{"compound": "magnesium substituting for indium together with added hydrogen near the amorphous HfO₂/amorphous In₂O₃ interface", "system": "3.0 Å into the amorphous In2O3 from interface 1", "method": "r2SCAN meta-GGA", "remark": "one site in one model; shallow levels aren't counted; its depth differs with its charge", "q(E_F = E_VBM), a-In₂O₃ [e]": 2, "stable charge state with the Fermi level at the conduction band minimum of a-In₂O₃ [e]": 0.00}